Simulation summary

1. UFeGa intermetallic (P-62m): DFT (PBEsol) density 12.91 g/cm³, nearest-neighbor distance averaged over all atoms 2.568 Å, unit-cell parameter a 6.429 Å, unit-cell parameter c 3.918 Å, average distance d_avg from Fe to the 9 nearest atoms 2.631 Å; vs observed: a = 6.731 Å (Fe2P type)
2. β-cristobalite SiO2 (I-42d): HSE06 hybrid DFT density 2.147 g/cm³, nearest-neighbor distance averaged over all atoms 1.609 Å, unit-cell parameter a 5.034 Å, unit-cell parameter c 7.334 Å, average distance d_avg from O to the 2 nearest atoms 1.609 Å; vs observed: a = 5.07, c = 7.17 Å (β-cristobalite); SiO2 (amorphous, fused quartz fiber): density 2.2 g/cm³
3. In2Ga4TeS3Se2 (Cm): r2SCAN+D3(BJ) density 4.793 g/cm³, nearest-neighbor distance averaged over all atoms 2.443 Å, unit-cell parameter a 16.77 Å, lattice parameter b 3.809 Å, unit-cell parameter c 9.980 Å, angle between the a and c axes of the conventional cell 104.7 deg
4. Li4Mg2Sn2SeS7 (P1): r2SCAN meta-GGA density 2.823 g/cm³, nearest-neighbor distance averaged over all atoms 2.421 Å, unit-cell parameter a 6.483 Å, lattice parameter b 6.919 Å, unit-cell parameter c 8.094 Å, average distance d_avg from S to the 4 nearest atoms 2.438 Å